First-principles data

* Ni3Pt7 (space group C2/m), neutral missing Pt atom: r²SCAN change of the net moment by a vacancy 0.48 μB